Computed values

B at the Σ3 (112)[1-10] symmetric tilt grain boundary (coherent twin) in bcc Mo, interstitial, 2.74 solute atoms per nm² by PBEsol + Landauer transport (remark: the same calculation in r2SCAN missed its lab check on pure metals' clean boundaries; may not be converged) -> ΔγGB (specific resistance change from the clean GB) 0.058 fΩ m², RA 0.706 fΩ m², 1 − T̄ (T̄ = mean electron transmission probability) 46.7 %, conductance per area from the Landauer formula 0.6609 ×10¹⁵ S/m²
S-decorated Σ7(321)/[1̄11] STGB in fcc-Cu, occupying Cu lattice sites, 1.05 solutes per nm² by PBEsol + Landauer transport (remark: the same calculation in r2SCAN missed its lab check on pure metals' clean boundaries; may not be converged) -> ΔγGB (specific resistance change from the clean GB) 0.121 fΩ m², RA 0.276 fΩ m², 1 − T̄ (T̄ = mean electron transmission probability) 24.1 %, conductance per area from the Landauer formula 0.8708 ×10¹⁵ S/m²
Cu at the (202̄1)[12̄10] symmetric tilt grain boundary in hcp Ru, occupying Ru lattice sites, 4.18 solutes per nm² by LAK + Landauer transport (remark: the same calculation in r2SCAN missed its lab check on pure metals' clean boundaries; may not be converged) -> ΔγGB (specific resistance change from the clean GB) 0.2 fΩ m², RA 0.667 fΩ m², 1 − T̄ (T̄ = mean electron transmission probability) 50.0 %, conductance per area from the Landauer formula 0.7507 ×10¹⁵ S/m²
L12 Al₃Sc Σ5 (210)[001] STGB containing Cu substituted for Sc, with 0.89 solute atoms per square nanometre by LAK + Landauer transport (remark: the same calculation in r2SCAN missed its lab check on pure metals' clean boundaries; may not be converged) -> ΔγGB (specific resistance change from the clean GB) 0.18 fΩ m², RA 1.74 fΩ m², 1 − T̄ (T̄ = mean electron transmission probability) 50.0 %, conductance per area from the Landauer formula 0.2871 ×10¹⁵ S/m²
silver on the Al sublattice at the Σ3 (112)[11̄0] symmetric tilt grain boundary in NiAl with the CsCl structure, with 4.98 solute atoms per square nanometre by r2SCAN + Landauer transport (remark: this method missed its lab check on pure metals' clean boundaries; the solute changed the boundary's structure; may not be converged) -> ΔγGB (specific resistance change from the clean GB) 0.105 fΩ m², RA 0.396 fΩ m², 1 − T̄ (T̄ = mean electron transmission probability) 29.3 %, conductance per area from the Landauer formula 0.7399 ×10¹⁵ S/m²
interstitial C at the Σ9 (221)[1-10] symmetric tilt grain boundary in CsCl-type RuAl, 1.25 solute atoms per nm² by LAK + Landauer transport (remark: the same calculation in r2SCAN missed its lab check on pure metals' clean boundaries; may not be converged) -> ΔγGB (specific resistance change from the clean GB) 0.233 fΩ m², RA 1.13 fΩ m², 1 − T̄ (T̄ = mean electron transmission probability) 60.9 %, conductance per area from the Landauer formula 0.5376 ×10¹⁵ S/m²
Mg substituting for Ti at the (011) twin boundary in C54 TiSi2, 3.53 solute atoms per nm², with a the shortest axis and c the longest by LAK + Landauer transport (remark: the same calculation in r2SCAN missed its lab check on pure metals' clean boundaries; may not be converged) -> ΔγGB (specific resistance change from the clean GB) 1.39 fΩ m², RA 2.21 fΩ m², 1 − T̄ (T̄ = mean electron transmission probability) 57.6 %, conductance per area from the Landauer formula 0.2609 ×10¹⁵ S/m²
Co at the Σ9 (114)[11̄0] symmetric tilt grain boundary in bcc W, occupying W lattice sites, 2.35 solutes per nm² by LDA + Landauer transport (remark: the same calculation in r2SCAN missed its lab check on pure metals' clean boundaries; the functionals differ widely on the added resistance; what a magnetic solute adds depends strongly on the functional; the functionals differ on the solute's moment; may not be converged; its magnetic state is unsure) -> ΔγGB (specific resistance change from the clean GB) 0.080 fΩ m², RA 1.27 fΩ m², 1 − T̄ (T̄ = mean electron transmission probability) 55.7 %, conductance per area from the Landauer formula 0.4377 ×10¹⁵ S/m²